formula; symmetry; case; theory; remark; surface energy [J/m²]
PdCoFe2(110) surface; P4/mmm, #123; slab thickness = 7.8 Å; SevenNet-l3i5 (machine-learned potential); -; 2.52
Ga2AsCl(100) surface; Pmn21, #31; slab thickness = 8.0 Å; DFT (LDA); doubtful: it includes the strain energy of another functional's geometry; 0.35